Within PBE+U, Cr2Si2O7 [C2/m] is found to have an average volume per atom of 10.9 Å3/atom.

Within DFT (PBE), HfZr2MoO8 [P-4m2, #115] is found to have an average volume per atom of 11.0 Å3/atom.